Simulation summary

CrLiKO4 (I-4) (ε_biax = +2% in the (001) plane, all other strains zero) was studied in HSE03, where its electron effective mass equals 3.92 mₑ.